compound, system, functional, net spin on all the O atoms [electrons], net spin on all the P atoms [electrons], net spin on all the Si atoms [electrons]
α-quartz silicon(IV) oxide, "phosphorus substituting for oxygen, charge 0, spin 1/2, about C1 symmetry", DD-PBE0 on HSE06 geometries, 0.15, 0.80, 0.04